{"compound": "aminated monoclinic HfO2(001), with 3.8 bridging NH2 and 3.8 bridging OH per nm²", "system": "MoO2Cl2 adsorbed on a full inhibitor layer of aniline (bound by aniline + NH2* → C6H6N* + NH3; 3.8 per nm²), 1.06 nm² cell, gas at 10 Pa", "method": "transition-state theory on rev-vdW-DF2//r²SCAN+rVV10", "remark": "not checked against measurements; the slab has a lower form; with estimated vibrations", "log₁₀ of the equilibrium fractional surface coverage of the undissociated molecule at 400 °C, reactions excluded": -10.3}